Within HSE06+D3(BJ), a two-dimensional crystal of triclinic BaF$_{12}$V$_2$ in #1 (1L nanosheet) is found to have a calculated minimum direct band gap of 4.989 eV. tetragonal N$_3$Y$_4$ in #139 was studied in PBEsol, where its E$_{form}$ equals -1.55 eV/atom. orthorhombic ordered Hf$_{0.75}$Ti$_{0.25}$Bi in #59 was studied in optB88-vdW, where its mean density of states in a window of roughly ±0.4 eV centred on E$_F$ equals 0.820 states/eV per atom. A neutral Mg-on-Zn antisite defect (Mg$_{\mathrm{Zn}}$) in tetragonal ordered Mg$_{0.75}$Zn$_{0.25}$Pt in #139 (32-atom supercell, referenced to the pure elements) was studied in r2SCAN, where its formation enthalpy equals -0.50 eV. A (001)-oriented surface of monoclinic IrNiO$_4$ in #13 (d$_{slab}$ = 10.0 Å) was studied in r2SCAN, where its mean density of states in a window of roughly ±0.2 eV centred on E$_F$ equals 0.417 states/eV per atom, its degree of spin polarisation around E$_F$ equals 29.51 % and its highest spin moment of any atom equals 1.309 μ_B. Within LDA, a (110)-oriented surface of orthorhombic Ag$_2$GeHgS$_2$Te$_2$ in #42 (d$_{slab}$ = 6.0 Å) is found to have a calculated E$_g$ of 1.22 eV. Within r2SCAN+rVV10, the (11-20) surface of CoNiCu3 in R3m (7.4 Å film) is found to have an E$_{vac}$ − E$_F$ of 4.48 eV. A (010)-oriented surface of orthorhombic O$_2$PdRb$_2$ in #36 (d$_{slab}$ = 22.3 Å) was studied in HSE06, where its E$_{vac}$ − E$_{VBM}$ equals 2.46 eV. Within MACE-MPA-0 (machine-learned potential), Ag2GeS3 in Cc is found to have a G$_{Hill}$ of 13.86 GPa, an E$_{Hill}$ of 38.00 GPa, a Hill-averaged Poisson ratio of 0.370, a longitudinal wave velocity of the polycrystalline aggregate of 3.804 km/s, a transverse acoustic velocity v$_T$ in polycrystalline form of 1.726 km/s and a Debye temperature from elastic constants of 204.1 K. Within r2SCAN, I substituting for At (4-fold site) in CsCaAt3 in Cmcm (8.33% I) is found to have a calculated maximum gap around the Fermi energy of 3.424 eV and a calculated E$_{LUMO}$ − E$_{HOMO}$ of 3.424 eV. A neutral Mg vacancy (site 5 of 5) in Mg12AuIn3 in P4/mmm (32-atom cell) was studied in r2SCAN (remark: doubtful), where its mean density of states in a window of roughly ±0.4 eV centred on E$_F$ equals 0.418 states/eV per atom. PdP2S6 in C2 was studied in rVV10 (remark: doubtful), where its directionally averaged hole effective mass (harmonic mean) equals 0.998 mₑ. La2Au4GaGe3 in C222 was studied in EV93, where its mean density of states in a window of roughly ±0.4 eV centred on E$_F$ equals 0.370 states/eV per atom. monoclinic S$_2$Se$_2$SiSn$_2$ in #8 was studied in HSE06 (remark: doubtful: the cell and its end members may not have kept one structure), where its enthalpy of mixing ΔH$_{mix}$ from the Cm end members Sn$_2$SiSe$_4$ and Sn$_2$SiS$_4$ equals -8.438 meV atom⁻¹. A neutral Sc vacancy (V$_{\mathrm{Sc}}$) in orthorhombic InRu$_3$Sc$_2$ in #65 (calculated in a cell of 24 atoms) was studied in vdW-DF-cx, where its mean density of states in a window of roughly ±0.4 eV centred on E$_F$ equals 0.825 states/eV per atom. Within r2SCAN, a (001)-oriented surface of tetragonal Ir$_2$Ni in #139 (d$_{slab}$ = 10.8 Å) is found to have an E$_{vac}$ − E$_F$ of 5.68 eV.